SrPtP₂ in No. 10, lattice fixed to that of SrPtAs₂ by PBEsol => mean distance to the nearest neighbour 2.551 Å, mean distance from the P site to its 3 nearest neighbours 2.418 Å
CaCoPtO6 in P312, on the lattice of CaIrPtO6 by r2SCAN => mean distance to the nearest neighbour 1.950 Å, mean distance from the Co site to its 6 nearest neighbours 1.876 Å
Rb₂CaCd₂Te₄ in No. 12, lattice fixed to that of Cs₂CaCd₂Te₄ by r2SCAN => mean distance to the nearest neighbour 3.095 Å, mean distance from the Rb site to its 10 nearest neighbours 4.025 Å
Ga₅PAs₃Sb in No. 160, +2.25% [112̄0] uniaxial strain, lateral dimensions fixed by PBEsol => mean distance to the nearest neighbour 2.451 Å, shortest distance from As to its first shell of neighbours 2.443 Å, longest distance from As to its first shell of neighbours 2.494 Å
CdZn3Se2Te2 in R3m, +2.25% uniaxial strain along [11-20], other dimensions held by HSE06 => mean distance to the nearest neighbour 2.575 Å, shortest distance from Te to its first shell of neighbours 2.644 Å, longest distance from Te to its first shell of neighbours 2.768 Å
Pb3ZnSTe2Se in Pm, +2.4% uniaxial strain along [001], other dimensions held by HSE06 => mean distance to the nearest neighbour 2.718 Å, shortest distance from S to its first shell of neighbours 2.783 Å, longest distance from S to its first shell of neighbours 2.832 Å
scandium oxysulfide in No. 164, under biaxial strain of +3% in the (0001) plane, other dimensions fixed by r2SCAN => mean distance to the nearest neighbour 2.256 Å, shortest distance from O to its first shell of neighbours 2.126 Å, longest distance from O to its first shell of neighbours 2.168 Å
dititanium carbide in No. 162, lattice fixed to that of W₂C by r2SCAN => mean distance to the nearest neighbour 2.098 Å, mean distance from the Ti site to its 3 nearest neighbours 2.104 Å
GaSb₂O₄Br in No. 123, lattice fixed to that of InSb₂O₄Br by HSE06 => mean distance to the nearest neighbour 2.321 Å, mean distance from the Ga site to its 8 nearest neighbours 2.239 Å
Zr2Nb2CN in P2/m, on the lattice of Zr2Mo2CN by PBEsol => mean distance to the nearest neighbour 2.169 Å, mean distance from the Nb site to its 3 nearest neighbours 2.153 Å
BaRhAg₂ in No. 160 by r2SCAN (remark: doubtful: two programs disagree under PBEsol) => mean distance to the nearest neighbour 2.764 Å, lattice constant c 16.12 Å
Ge₂SiC in No. 115, +2.25% [110] uniaxial strain, lateral dimensions fixed by r2SCAN => mean distance to the nearest neighbour 2.166 Å, shortest distance from C to its first shell of neighbours 2.110 Å, longest distance from C to its first shell of neighbours 2.110 Å
molybdenum diarsenide in No. 12, applied [001]–[010] shear of +6.75% by r2SCAN => mean distance to the nearest neighbour 2.528 Å, shortest distance from Mo to its first shell of neighbours 2.543 Å, longest distance from Mo to its first shell of neighbours 3.328 Å
Nb3B4 in Immm, -2.4% biaxial strain in the (100) plane, other dimensions held by r2SCAN => mean distance to the nearest neighbour 2.036 Å, shortest distance from Nb to its first shell of neighbours 2.320 Å, longest distance from Nb to its first shell of neighbours 2.499 Å
MgScIrPb in No. 216, lattice fixed to that of MgScIrSn by r2SCAN => mean distance to the nearest neighbour 2.843 Å, mean distance from the Pb site to its 8 nearest neighbours 2.843 Å
Ca₄Bi₂O in No. 139, applied [100]–[001] shear of +1.5% by r2SCAN => mean distance to the nearest neighbour 2.711 Å, shortest distance from Bi to its first shell of neighbours 3.243 Å, longest distance from Bi to its first shell of neighbours 3.373 Å
K₂PtAs₂ in No. 63, lattice fixed to that of K₂PtP₂ by HSE06 => mean distance to the nearest neighbour 2.782 Å, mean distance from the As site to its 3 nearest neighbours 2.468 Å
Na₂TlInF₆ in No. 146, applied [0001]–[112̄0] shear of +1.5% by r2SCAN => mean distance to the nearest neighbour 2.174 Å, shortest distance from In to its first shell of neighbours 2.078 Å, longest distance from In to its first shell of neighbours 2.107 Å
Rb₄RuO₄ in No. 12, applied [100]–[010] shear of +2.25% by HSE06 => mean distance to the nearest neighbour 2.288 Å, shortest distance from Ru to its first shell of neighbours 1.879 Å, longest distance from Ru to its first shell of neighbours 1.881 Å
ZrCu5P in P4/mmm, on the lattice of ZrIr5P by r2SCAN => mean distance to the nearest neighbour 2.523 Å, mean distance from the Cu site to its first shell of neighbours 2.643 Å
α-mercuric sulfide, under biaxial strain of +1.6% in the (112̄0) plane, other dimensions fixed by r2SCAN+D3(BJ) => mean distance to the nearest neighbour 2.375 Å, shortest distance from S to its first shell of neighbours 2.375 Å, longest distance from S to its first shell of neighbours 2.376 Å
TiZrSSe3 in P3m1, on the lattice of TiPtSSe3 by r2SCAN+rVV10 => mean distance to the nearest neighbour 2.558 Å, mean distance from the Zr site to its 6 nearest neighbours 2.591 Å
Sc₂TiN₂ in No. 166, lattice fixed to that of Sc₂ZrN₂ by PBEsol => mean distance to the nearest neighbour 2.187 Å, mean distance from the Ti site to its 6 nearest neighbours 2.215 Å
W₂VSi₂Ge in No. 65, lattice fixed to that of Ti₂VSi₂Ge by r2SCAN => mean distance to the nearest neighbour 2.542 Å, mean distance from the W site to its 12 nearest neighbours 2.772 Å
ZrAgSn in No. 107, lattice fixed to that of ZrAgAl by r2SCAN => mean distance to the nearest neighbour 2.861 Å, mean distance from the Sn site to its 12 nearest neighbours 2.964 Å
LuSbS in No. 139, lattice fixed to that of LuSbSe by PBEsol => mean distance to the nearest neighbour 2.744 Å, mean distance from the S site to its 5 nearest neighbours 2.873 Å
SrPt2Cu3 in P6/mmm, on the lattice of SrPt2Au3 by r2SCAN => mean distance to the nearest neighbour 2.838 Å, mean distance from the Cu site to its 8 nearest neighbours 2.780 Å
PtSeO₄ in No. 82, lattice fixed to that of PtSO₄ by r2SCAN => mean distance to the nearest neighbour 1.728 Å
Sc₄La₃BiO₁₂ in No. 1, under biaxial strain of +2% in the (001) plane, other dimensions fixed by r2SCAN => mean distance to the nearest neighbour 2.154 Å, shortest distance from O to its first shell of neighbours 2.038 Å, longest distance from O to its first shell of neighbours 2.506 Å
yttrium tantalate in No. 30, lattice fixed to that of ScTaO₄ by HSE06 => mean distance to the nearest neighbour 1.924 Å, mean distance from the Y site to its 6 nearest neighbours 2.200 Å
AgAuSn₈ in No. 21, under biaxial strain of +2% in the (100) plane, other dimensions fixed by r2SCAN => mean distance to the nearest neighbour 2.919 Å, shortest distance from Au to its first shell of neighbours 2.908 Å, longest distance from Au to its first shell of neighbours 2.936 Å
ordered In₀.₂₅Ga₀.₇₅P in No. 38, lattice fixed to that of InGa₃As₄ by r2SCAN => mean distance to the nearest neighbour 2.471 Å, mean distance from the P site to its 4 nearest neighbours 2.504 Å